First-principles data

Zn2Hg2SeTe3 (Cm) by MACE-MPA-0 (machine-learned potential) → G$_{Hill}$ 16.16 GPa, E$_{VRH}$ 42.67 GPa, Poisson's ratio (Hill) 0.320, v$_{L}$ (polycrystal) 3.069 km/s, shear sound speed (polycrystalline) 1.579 km/s, θ$_{D}$^el 166.1 K
Au$_{2}$Cu$_{2}$SnBi (Cmmm) by PET-OMat-S (machine-learned potential) → G$_{Hill}$ 23.25 GPa, E$_{VRH}$ 64.15 GPa, frequency of the highest optical mode at Γ in the computed cell 185.3 cm⁻¹, ΔE relative to the I4mm configuration -10.02 meV atom⁻¹, Poisson's ratio (Hill) 0.379, v$_{L}$ (polycrystal) 3.165 km/s
Mg$_{2}$CoPN$_{4}$ (I-42m) by MACE-MPA-0 (machine-learned potential) → G$_{Hill}$ 66.23 GPa, E$_{VRH}$ 175.8 GPa, frequency of the highest optical mode at Γ in the computed cell 758.3 cm⁻¹, Poisson's ratio (Hill) 0.327, v$_{L}$ (polycrystal) 8.383 km/s, shear sound speed (polycrystalline) 4.251 km/s
Ba$_{2}$Tl$_{2}$O$_{5}$ (Ima2) by MACE-MPA-0 (machine-learned potential) → G$_{Hill}$ 27.61 GPa, E$_{VRH}$ 73.49 GPa, Poisson's ratio (Hill) 0.331, v$_{L}$ (polycrystal) 3.835 km/s, shear sound speed (polycrystalline) 1.927 km/s, θ$_{D}$^el 241.4 K
Ti$_{3}$Fe$_{2}$Pd (P4/mmm) by EAM (force field) → G$_{Hill}$ 38.84 GPa, E$_{VRH}$ 106.5 GPa, single-crystal elastic constant C11 165.4 GPa, single-crystal elastic constant C12 117.0 GPa, single-crystal elastic constant C13 131.9 GPa, single-crystal elastic constant C33 140.6 GPa
Hg$_{2}$Zn$_{4}$SeTe$_{5}$ (P3m1) by PET-OMat-S (machine-learned potential) → G$_{Hill}$ 17.56 GPa, E$_{VRH}$ 45.84 GPa, single-crystal elastic constant C11 64.34 GPa, single-crystal elastic constant C12 25.70 GPa, single-crystal elastic constant C13 24.34 GPa, single-crystal elastic constant C33 77.04 GPa
MoCoPt$_{2}$ (P4/mmm) by EAM (force field) → G$_{Hill}$ 62.89 GPa, E$_{VRH}$ 172.8 GPa, single-crystal elastic constant C11 259.4 GPa, single-crystal elastic constant C12 205.2 GPa, single-crystal elastic constant C13 206.8 GPa, single-crystal elastic constant C33 297.1 GPa
MnPt$_{3}$Ni$_{4}$ (P4/mmm) by DFT-PBEsol (remark: not the ground state) → G$_{Hill}$ 85.87 GPa, E$_{VRH}$ 227.3 GPa, single-crystal elastic constant C11 370.9 GPa, single-crystal elastic constant C12 128.9 GPa, single-crystal elastic constant C13 181.3 GPa, single-crystal elastic constant C33 233.7 GPa
CO$_{2}$ (P4$_{2}$/mnm), external pressure of 4 GPa by SevenNet-0+D3(BJ) (machine-learned potential) → G$_{Hill}$ 10.27 GPa, E$_{VRH}$ 27.69 GPa, single-crystal elastic constant C11 39.91 GPa, single-crystal elastic constant C12 38.16 GPa, single-crystal elastic constant C13 15.25 GPa, single-crystal elastic constant C33 56.15 GPa [lab value: CO2 (solid, Pa-3) at ambient pressure: Young's modulus 13.12 GPa (80 K)]
Zr$_{3}$Ni$_{2}$Cu (P4/mmm) by EAM (force field) → G$_{Hill}$ 47.25 GPa, E$_{VRH}$ 125.6 GPa, single-crystal elastic constant C11 155.0 GPa, single-crystal elastic constant C12 106.8 GPa, single-crystal elastic constant C13 106.9 GPa, single-crystal elastic constant C33 152.9 GPa
ordered YSi$_{1.25}$Ge$_{0.75}$ (C2) by SevenNet-l3i5 (machine-learned potential) → G$_{Hill}$ 9.78 GPa, E$_{VRH}$ 28.17 GPa, Poisson's ratio (Hill) 0.440, v$_{L}$ (polycrystal) 4.345 km/s, shear sound speed (polycrystalline) 1.428 km/s, θ$_{D}$^el 176.5 K
Ir$_{3}$WO$_{8}$ (Immm) by MACE-MPA-0 (machine-learned potential) → G$_{Hill}$ 80.38 GPa, E$_{VRH}$ 218.4 GPa, Poisson's ratio (Hill) 0.359, v$_{L}$ (polycrystal) 5.815 km/s, shear sound speed (polycrystalline) 2.730 km/s, θ$_{D}$^el 406.5 K